Ti2InPb (P4/mmm) by r2SCAN -> magnetization M 0.00 Bohr magnetons per atom
hexagonal MnFeSi (P-62m) by r2SCAN -> magnetization M 1.66 Bohr magnetons per atom
monoclinic Cs2GeSe3 (P2_1/c) by r2SCAN+rVV10 -> magnetization M 0.00 Bohr magnetons per atom
CsCa3O (P4/nmm) by r2SCAN -> magnetization M 0.00 Bohr magnetons per atom
rhombohedral Na3LiGa3Ge3O12(OH) (R3c) by r2SCAN -> magnetization M 0.00 Bohr magnetons per atom
tetragonal SrAg6As2 (P4/mmm) by r2SCAN -> magnetization M 0.00 Bohr magnetons per atom
AuScW2N4 (P63/mmc) by r2SCAN -> magnetization M 0.00 Bohr magnetons per atom
trigonal Be3WN4 (P-3m1) by r2SCAN -> magnetization M 0.00 Bohr magnetons per atom